formula; system; method; remark; result
bare TiN(100); "reaction Ru(tmm)(CO)3 → Ru(tmm)(CO)2* + CO* (Ru(tmm)(CO)3 = tricarbonyl(trimethylenemethane)ruthenium) at a full inhibitor layer of trichloro(propyl)silane (bound by Si(nPr)Cl3 → SiC3H7Cl2* + Cl*; 1.7 per nm²), 1.78 nm² cell, gas at 10 Pa"; transition-state theory on optB88-vdW//r2SCAN+rVV10; "not checked against measurements; from a constrained structure, not a true saddle; with estimated vibrations"; "E_a(from adsorbed state, 250 °C) in the Arrhenius rate law 1.54 eV; log10[k(250 °C)/s⁻¹] for the adsorbed precursor state reacting -1.8; lg(k_rev/s⁻¹), T = 250 °C 2.2; log10 of forward reaction events per site per second at 250 °C, disregarding the reverse reaction -5.3"
clean tungsten (110) surface; "reaction MoCp2H2 → C10H11Mo* + H* (by C-H scission; MoCp2H2 = bis(cyclopentadienyl)dihydridomolybdenum) at a full inhibitor layer of acetylacetone (enol) (bound by Hacac → C5H7O2* + ½ H2; 2.7 per nm²), 1.48 nm² cell, gas at 10 Pa"; transition-state theory on rev-vdW-DF2//r2SCAN+rVV10; "not checked against measurements; the inhibitors move aside, over an unknown barrier; with estimated vibrations"; "E_a(from adsorbed state, 250 °C) in the Arrhenius rate law 2.50 eV; log10[k(250 °C)/s⁻¹] for the adsorbed precursor state reacting -12.0; lg(k_rev/s⁻¹), T = 250 °C 6.8; log10 of the probability of reaction per gas-surface collision at 250 °C -25.6"
a-SiO2 with a surface OH coverage of 4.1 per nm²; "reaction O-H* + Ru(cymene)(chd) → O-Ru(cymene)(chd·H)* (Ru(cymene)(chd) = (1,3-cyclohexadiene)(p-cymene)ruthenium) at a full inhibitor layer of bis(dimethylamino)dimethylsilane (bound by SiMe2(NMe2)2 + H* → SiC4H12N* + C2H7N; 2.1 per nm²), 1.45 nm² cell, gas at 10 Pa"; transition-state theory on rev-vdW-DF2//r2SCAN+rVV10; "not checked against measurements; an unconfirmed saddle; one patch of a glass that a learned potential made; the slab has a lower form; with estimated vibrations"; "E_a(from adsorbed state, 250 °C) in the Arrhenius rate law 1.90 eV; log10[k(250 °C)/s⁻¹] for the adsorbed precursor state reacting -6.3; lg(k_rev/s⁻¹), T = 250 °C 11.6; log10 of forward reaction events per site per second at 250 °C, disregarding the reverse reaction -15.2"
amorphous Si3N4 with 4.3 NH2 and 4.3 NH per 100 Å² of surface; "reaction N-H* + Mo(NMe2)4 → N-Mo(NMe2)3* + HNMe2 (Mo(NMe2)4 = tetrakis(dimethylamido)molybdenum) at a full inhibitor layer of acetic acid (bound by AcOH + NH2* → C2H3O2* + NH3; 4.3 per nm²), less one molecule per cell,, 1.16 nm² cell, gas at 10 Pa"; transition-state theory on HSE06-D3(BJ)//r2SCAN+rVV10; "not checked against measurements; its edge-sharing tetrahedra may be unusually reactive; one patch of a glass that a learned potential made; the slab has a lower form; with estimated vibrations"; "E_a(from adsorbed state, 250 °C) in the Arrhenius rate law 1.90 eV; log10[k(250 °C)/s⁻¹] for the adsorbed precursor state reacting -8.5; log10 of the probability of reaction per gas-surface collision at 250 °C -20.1"
amorphous Al2O3 with 7.2 OH per nm²; "reaction O-[C2H6ClSi]* + MoCl5 → O-MoCl4* + [C2H6ClSi]Cl at a full inhibitor layer of dichlorodimethylsilane (bound by SiMe2Cl2 + H* → SiC2H6Cl* + HCl; 3.6 per nm²), 1.11 nm² cell, gas at 10 Pa"; transition-state theory on HSE06-D3(BJ)//r2SCAN+rVV10; "not checked against measurements; from a constrained structure, not a true saddle; one patch of a glass that a learned potential made; the slab has a lower form; with estimated vibrations"; "E_a(from adsorbed state, 400 °C) in the Arrhenius rate law 3.48 eV; log10[k(400 °C)/s⁻¹] for the adsorbed precursor state reacting -15.7; log10 of the probability of reaction per gas-surface collision at 400 °C -28.6"
a-TiO2 with a surface OH coverage of 4.1 per nm²; "reaction [C4H9S]* + MoCl5 → Cl* + [C4H9S]MoCl4 at a full inhibitor layer of butanethiol (bound by BuSH + OH* → C4H9S* + H2O; 2.7 per nm²), less one molecule per cell,, 1.46 nm² cell, gas at 10 Pa"; transition-state theory on optB88-vdW//r2SCAN+rVV10; "not checked against measurements; from a constrained structure, not a true saddle; one patch of a glass that a learned potential made; the products lie above the transition state; with estimated vibrations"; "E_a(from adsorbed state, 400 °C) in the Arrhenius rate law 0.42 eV; log10[k(400 °C)/s⁻¹] for the adsorbed precursor state reacting 10.1; log10 of the probability of reaction per gas-surface collision at 400 °C 0.0"
clean ruthenium (0001) surface; "reaction Ru(dmbd)(CO)3 → C9H9O3Ru* + H* (by C-H scission; Ru(dmbd)(CO)3 = tricarbonyl(2,3-dimethylbutadiene)ruthenium) at a full inhibitor layer of 3-hexyne (bound by hexyne → C6H9* + ½ H2; 3.2 per nm²), less one molecule per cell,, 1.57 nm² cell, gas at 10 Pa"; transition-state theory on r2SCAN+rVV10; "not checked against measurements; with estimated vibrations"; "E_a(from adsorbed state, 250 °C) in the Arrhenius rate law 1.20 eV; log10(ν / s⁻¹) of the reaction out of the adsorbed state at 250 °C 11.7; log10[k(250 °C)/s⁻¹] for the adsorbed precursor state reacting 0.2; log10 of the probability of reaction per gas-surface collision at 250 °C -14.0"
a-HfO2 with a surface OH coverage of 6.7 per nm²; "reaction [C6H13S]* + Hf(NMe2)4 → NMe2* + [C6H13S]Hf(NMe2)3 (Hf(NMe2)4 = tetrakis(dimethylamido)hafnium) at a full inhibitor layer of hexanethiol (bound by HexSH + OH* → C6H13S* + H2O; 4.2 per nm²), less one molecule per cell,, 1.19 nm² cell, gas at 10 Pa"; transition-state theory on rev-vdW-DF2//r2SCAN+rVV10; "not checked against measurements; from a constrained structure, not a true saddle; one patch of a glass that a learned potential made; the constraint may raise the top; with estimated vibrations"; "E_a(from adsorbed state, 250 °C) in the Arrhenius rate law 1.45 eV; log10[k(250 °C)/s⁻¹] for the adsorbed precursor state reacting -4.4; log10 of the probability of reaction per gas-surface collision at 250 °C -17.9"